DFT results

Q: What does r²SCAN give for TiSbS2 (C2/c)?
A: The N(EF) with SOC is 0.49 per eV per atom.

Task: estimate the r²SCAN+rVV10 result for FrYbS2 (R-3m, #166).
Answer: N(EF) with SOC 1.09 per eV per atom

Q: What does r²SCAN give for Y4PtGa12 (Im-3m, #229)?
A: The N(EF) with SOC is 0.19 per eV per atom.

Q: What does r²SCAN give for Ba2Pd6GeSb (C2/m)?
A: The N(EF) with SOC is 0.42 per eV per atom.

Q: What does r²SCAN+rVV10 give for Mg2InBi (P21/m, #11)?
A: The N(EF) with SOC is 0.26 per eV per atom.

Q: What does r²SCAN give for SrPt2Sb2 (I4/mmm, #139)?
A: The N(EF) with SOC is 0.38 per eV per atom.

Task: estimate the r²SCAN result for La2PtAuGe4 (Amm2, #38).
Answer: N(EF) with SOC 0.35 per eV per atom

Task: estimate the r²SCAN result for La2Rh3AuGe4 (P-4m2, #115).
Answer: N(EF) with SOC 0.61 per eV per atom

Task: estimate the r²SCAN result for MoPd6Sn (P4/mmm, #123).
Answer: N(EF) with SOC 0.56 per eV per atom

Task: estimate the r²SCAN result for Hf4TaFe5 (P4/mmm, #123).
Answer: N(EF) with SOC 0.40 per eV per atom and E_coh (SOC) 5.59 eV/atom

Task: estimate the r²SCAN result for MgHf3Zr4N8 (R-3m, #166).
Answer: N(EF) with SOC 0.27 per eV per atom and E_coh (SOC) 6.88 eV/atom

Task: estimate the r²SCAN+rVV10 result for Ca6RhSb2 (P-62m).
Answer: N(EF) with SOC 0.31 per eV per atom

Q: What does r²SCAN give for CeRuSnH2 (P63/mmc, #194)?
A: The N(EF) with SOC is 0.49 per eV per atom.

Q: What does r²SCAN give for YNi5Sb3 (Cmcm, #63)?
A: The N(EF) with SOC is 0.57 per eV per atom.

Task: estimate the r²SCAN result for BaPt2Si4 (I4/mmm, #139).
Answer: N(EF) with SOC 0.45 per eV per atom

Task: estimate the r²SCAN result for MnPtAu2 (I4/mmm, #139).
Answer: N(EF) with SOC 0.35 per eV per atom